Computed values

| crystal | theory | linear-in-k spin-splitting parameter of the conduction band edge from r²SCAN [eV Å] | Rashba character of the spin texture around the conduction band minimum in r²SCAN [%] | fraction of the CBM spin texture along a single axis (r2SCAN) [%] | overall uniaxial spin fraction at the conduction band minimum in r²SCAN [%] | valence-band-edge valley splitting calculated with r²SCAN [meV] |
|---|---|---|---|---|---|---|
| CuAu-I ordered InGaAs2 | r2SCAN with spin-orbit coupling | 0.07 | 0.00 | 50 | 50 | 0.000 |